formula  symmetry  functional  result
In1 O6 Ru1 Sr2  Fm-3m  r²SCAN shifted to the HSE06 gap  direct-transition absorption coefficient α(589 nm) 0.00 per μm; maximum theoretical PV efficiency for a 0.5-micrometer-thick absorber (direct absorption only) 4.2 %
BaCaGa2Si2  P63/mmc  r²SCAN  number of 5p electrons per barium atom in filled states 5.9; centroid of the occupied Ba 5p PDOS (EF = 0) -13.84 eV; number of 4s electrons per gallium atom in filled states 1.1; centroid of the occupied Ga 4s PDOS (EF = 0) -7.51 eV; number of 4p electrons per gallium atom in filled states 2.7; centroid of the occupied Ga 4p PDOS (EF = 0) -3.36 eV
Ba2 O6 Pr1 Sb1  Fm-3m  r²SCAN  highest nuclear quadrupole resonance frequency of oxygen 1.04 MHz
Sr11Ca  P4/mmm  r²SCAN  plasma frequency ωp 2.95 eV; rms electron group velocity at EF 5.27 ×10⁵ m/s; ρλ 31.1 ×10⁻¹⁶ Ω m²; minimum plasma frequency 2.76 eV; maximum Drude plasma frequency 3.04 eV; best-axis ρλ 29.3 ×10⁻¹⁶ Ω m²
TlCuHfS3  Cmcm  r²SCAN  bulk-to-shear modulus ratio 1.70; longitudinal sound velocity 3.50 km s⁻¹; transverse wave speed cT 2.01 km s⁻¹; mean sound velocity vm 2.23 km s⁻¹; Debye temp. 239 K; κ_min 0.54 W/m-K
Li2PtH2  Immm  r²SCAN  elastic stiffness constant C11 94.5 GPa; elastic stiffness constant C12 53.5 GPa; elastic stiffness constant C13 14.5 GPa; elastic stiffness constant C22 71.7 GPa; elastic stiffness constant C23 20.6 GPa; elastic stiffness constant C33 112 GPa
Co1 N1 Sr1  P42/mmc  r²SCAN  volume dependence of the magnetic moment, ∂ln m/∂ln V 0.68; bulk modulus of elasticity 96.6 GPa
Ag2 S6 Sc2 Zr1  P-31m  r²SCAN  number of 4d electrons per silver atom in filled states 9.8; centroid of the occupied Ag 4d PDOS (E_VBM = 0) -3.17 eV; number of 3d electrons per scandium atom in filled states 1.7; number of 4d electrons per zirconium atom in filled states 2.6; number of 3p electrons per sulfur atom in filled states 4.8; centroid of the occupied S 3p PDOS (E_VBM = 0) -2.74 eV